InBN2 (space group C2/m) / rev-vdW-DF2 / mean distance from the In site to its 3 nearest neighbours 2.110 Å
InB$_{7}$N$_{8}$ (space group Cm) / PBE+D3(BJ) / mean distance from the In site to its 3 nearest neighbours 2.150 Å